Computed values

An O atom (neighbours Ga at 1.88 Å (which has 4 O), Ga at 1.91 Å (4 O), Ga at 1.96 Å (5 O)) in amorphous In-Ga-Zn oxide (In:Ga:Zn = 1:3:2) (defect-free, quenched sample 4) was studied in r2SCAN ΔSCF (remark: not checked against measurements; a learned potential made the glass), where its O 1s core-level shift (CLS) from the mean O binding energy in the pristine film equals 0.10 eV. An O atom (neighbours Ga at 1.86 Å (which has 4 O), Ga at 1.96 Å (5 O), Ga at 2.17 Å (5 O), In at 2.28 Å (7 O)) in amorphous oxide of In and Ga in the atomic ratio 1:2 (pristine structure from quench run 1) was studied in LAK ΔSCF on r2SCAN geometries (remark: not checked against measurements; a learned potential made the glass), where its O 1s core-level shift (CLS) from the mean O binding energy in the pristine film equals 0.12 eV.